First-principles data

## Ba<sub>3</sub>Ga<sub>2</sub> (P4/mbm), neutral vacancy on the Ba sublattice (15-fold site), 40-atom cell, Ba-rich
r2SCAN+SOC results
remark: doubtful: it includes the strain energy of another functional's geometry
formation energy: 1.68 eV

## Ga3AlP3Sb (P3m1), Ge substituting for Ga (site 2 of 6), 1 in 18
SevenNet-0 (machine-learned potential) results
substitution energy: 0.58 eV

## β-B2O3 (Cmc21), (010) surface, 4.6 Å film
HSE06 results
electron affinity: 0.85 eV

## V<sub>5</sub>Ni (Cmmm)
MEAM (force field) results
remark: without LO-TO splitting
highest zone-center phonon: 327 cm⁻¹

## ZrAuZn<sub>2</sub> (F-43m)
HSE06 results
remark: doubtful: it includes the strain energy of another functional's geometry
formation energy: -0.37 eV per atom

## TaVMo (Imma)
PBEsol results
bulk modulus: 234 GPa

## BeAg2SiTe4 (I-4), Sn_Si defect, 1 in 4
LDA results
remark: doubtful: it includes the strain energy of another functional's geometry
substitution energy: -0.15 eV

## SrAg<sub>3</sub>Ga (I4mm), neutral vacancy on the Ga sublattice, 25-atom cell, from the pure elements
LDA results
remark: doubtful: it includes the strain energy of another functional's geometry
formation energy: 0.65 eV

## Zr2AuAg (I4/mmm)
PET-MAD-S 1.6 (machine-learned potential) results
remark: without LO-TO splitting
highest zone-center phonon: 222 cm⁻¹

## Ba2Cu3O5 (Cmmm), (100) surface, 4.0 Å film
MACE-MPA-0 (machine-learned potential) results
surface energy: 0.63 J/m²

## TiIr3O8 (R-3), Cl substituting for O (next to 3 Ir), 1 in 16
r2SCAN results
lattice constant a: 7.130 Å
lattice constant c: 8.320 Å
mean distance from the doped site to its 3 nearest neighbours: 2.190 Å
change in volume per atom: 4.166 %

## ScInN2 (C2/c), neutral Li interstitial, 32-atom cell, from the pure elements
r2SCAN+D3(BJ)-ATM results
formation energy: 3.27 eV

## V<sub>3</sub>Mo<sub>5</sub>N<sub>8</sub> (P2/m), neutral vacancy on the vanadium sublattice (site 1 of 2), 32-atom cell, from the pure elements
SevenNet-0 (machine-learned potential) results
formation energy: 2.24 eV

## MgNb<sub>2</sub>Ir<sub>2</sub> (P4/mbm)
PBEsol+DMFT results
largest lasting moment of a d shell in the paramagnet: 0.133 μB
largest instantaneous moment of a d shell: 1.741 μB

## Mg<sub>3</sub>HfNi<sub>4</sub> (P4/mmm), (110) facet, 10.9 Å film
r2SCAN results
mean distance to the nearest neighbour: 2.575 Å
distance between the film's outermost nuclei: 9.042 Å
shortest distance between two atoms: 2.485 Å

## Sc5AsSe5 (C2/m)
N12 results
density of states within about 0.4 eV of the Fermi level: 0.358 states/eV per atom